Computed values

Compound; System; Theory; Remark; Sole stable charge state q [e]
alpha-gallium nitride; pair made of Mg at the Ga position and a Ga self-interstitial (Mg_Ga–Gaᵢ); hybrid DFT (HSE06); "Mg_Ga–Ga_i(+2) has rearranged away from the named sites; shallow levels aren't counted"; 2